According to r²SCAN+rVV10, the strontium tin iodide SrSn2I6 (space group C2/m, #12) has a formation energy from the elements of -0.99 eV/atom.
At the r²SCAN+rVV10 level, the silver palladium chloride AgPdCl4 (space group P-1, #2) shows a formation energy from the elements of -0.63 eV/atom.
According to r²SCAN+rVV10, CaZnAsCl (space group R-3m, #166) has a formation energy from the elements of -1.54 eV/atom.
At the r²SCAN+rVV10 level, scandium oxybromide (space group Pmmn, #59) shows a formation energy from the elements of -3.08 eV/atom.
At the DFT (r2SCAN) level, a configurationally random alloy of Hf0.625Cr0.375O2 (space group P2_1/c, #14) shows a formation energy from the elements of -3.06 eV/atom.
According to DFT (r2SCAN), the calcium chromium nickel arsenide CaCrNiAs2 (space group I-4m2, #119) has a formation energy from the elements of -0.68 eV/atom.
According to r²SCAN+rVV10, a random alloy of CuAlTeS (space group I-42d) has a formation energy from the elements of -0.63 eV/atom.
Experimentally, InAs (ZnS type, F-43m) has a formation enthalpy of -57.7 kJ/mol (298 K). At the r²SCAN+rVV10 level, wurtzite InAs (space group P63mc) shows a formation energy from the elements of -0.35 eV/atom.
At the DFT (r2SCAN) level, a configurationally random alloy of Cu2ZnSi0.375Sn0.625S4 (space group Pmn2_1, #31) shows a formation energy from the elements of -0.60 eV/atom.
At the r²SCAN+rVV10 level, a configurationally random alloy of Te0.933S0.067 (space group P3_121, #152) shows a formation energy from the elements of 0.01 eV/atom.
At the DFT (r2SCAN) level, a random alloy of Ta1.5Ti0.5AlC (space group P63/mmc) shows a formation energy from the elements of -0.67 eV/atom.
At the DFT (r2SCAN) level, a random alloy of Lu0.2In1.8Si2O7 (space group C2/m) shows a formation energy from the elements of -2.61 eV/atom.
According to DFT (r2SCAN), a configurationally random alloy of Cu2Cd0.25Zn0.75GeS4 (space group Pmn2_1, #31) has a formation energy from the elements of -0.55 eV/atom.
According to DFT (r2SCAN), Cu4FeGe2S7 (space group C2, #5) has a formation energy from the elements of -0.45 eV/atom.
According to r²SCAN+rVV10, TlThTe2Br (space group P2_1/m, #11) has a formation energy from the elements of -1.22 eV/atom.
According to r²SCAN+U+rVV10, the cadmium manganese bromide CdMn2Br6 (space group P-31m, #162) has a formation energy from the elements of -1.19 eV/atom.